Computed values

crystal & symmetry & case & theory & remark & E_form [eV] \\
\hline
Ga₅Al₃Se₈ & P3m1 & neutral point defect Va_Se (site 6 of 8), 48-atom supercell, elemental reference states & r2SCAN+D3(BJ)-ATM & doubtful: it includes the strain energy of another functional's geometry & 3.3 \\